Calculated properties

NbVCN [No. 187] was studied in PBEsol, where its magnetization M equals 0.11 μ_B/atom.